Computed values

compound, space group, method, L* (CIELAB colour), CIELAB a*, b* (CIELAB color), metric chroma C*ab
tetragonal intermetallic La2Cu4ZnAl3, "P-4m2, No. 115", r²SCAN, 78, 5, 0.00, 5